Computed values

GaB3N2P2 (Cm), neutral Ga on the P site (next to 3 B), cell size N_atoms = 32 by r2SCAN+rVV10 -> density of electronic states g(E) within roughly 0.4 eV on either side of the Fermi level 0.055 states/eV per atom